First-principles data

1. GeSiO4(010) slab [P2_1/c], d_slab = 10.9 Å: HSE06@PBE electron affinity 5.17 eV
2. MoPBr [R3m], 2D form, layer count 1: PBE+D3(BJ) (remark: doubtful) electron affinity 3.14 eV
3. CaTlScN2 [R3m], (11-20) surface, 6.8 Å film: GGA-PBE electron affinity 2.33 eV
4. wurtzite AlAs(10-10) slab [P6_3mc], d_slab = 6.9 Å: WC electron affinity 3.89 eV; vs experimental value: AlAs (F-43m): electron affinity 3.5 eV (300 K)